Computed values

## 4H-carborundum, W atom occupying a Si lattice site, 4H polytype, quasi-cubic (k) Si site, neutral, 2 unpaired electrons, 1e20 defects/cm³, 300 K, relaxation-time approximation
HSE06 (partly with r2SCAN force constants) + T-matrix and Boltzmann transport results
remark: the same calculation in r2SCAN missed its lab check; leaves out scattering by the defect's spin or reorientation; from a small supercell, whose images affect the defect strongly
phonon frequency (below which 50% of the heat is carried): 6.3 THz
phonon mean free path (below which 50% of the heat is carried): 87 nm